Simulation summary

crystal	system	theory	remark	result
Ru(0001) (clean surface)	reaction Ru(tmm)(CO)3 → C7H5O3Ru* + H* (by C-H scission; Ru(tmm)(CO)3 = tricarbonyl(trimethylenemethane)ruthenium) at a full inhibitor layer of 1-octanethiol (bound by OctSH → C8H17S* + ½ H2; 5.7 per nm²), less one molecule per cell,, surface cell area 1.57 nm²	r2SCAN+rVV10	the inhibitors move aside, over an unknown barrier; the reference layer relaxed to a lower form	TS bond length of the reacting C–H pair 1.61 Å; TS bond length of the reacting H–Ru pair 1.65 Å; TS bond length of the reacting C–Ru pair 2.05 Å
Cu(111) (clean surface)	reaction Ru(EtCp)2 → C14H17Ru* + H* (by C-H scission; Ru(EtCp)2 = bis(ethylcyclopentadienyl)ruthenium) at a full inhibitor layer of thiophene (bound by thiophene → C4H3S* + ½ H2; 4.7 per nm²), less one molecule per cell,, surface cell area 1.48 nm²	r2SCAN+rVV10	-	TS bond length of the reacting C–H pair 1.72 Å; TS bond length of the reacting H–Cu pair 1.59 Å; TS bond length of the reacting C–Cu pair 2.22 Å
W(110) (clean surface)	reaction Mo(cht)(CO)3 → C10H7MoO3* + H* (by C-H scission; Mo(cht)(CO)3 = tricarbonyl(cycloheptatriene)molybdenum) at a full inhibitor layer of ethanol (bound by EtOH → C2H5O* + ½ H2; 6.7 per nm²), surface cell area 1.48 nm²	r2SCAN+rVV10	an unconfirmed saddle; the inhibitors move aside, over an unknown barrier	TS bond length of the reacting C–H pair 1.65 Å; TS bond length of the reacting H–W pair 2.24 Å; TS bond length of the reacting C–W pair 3.77 Å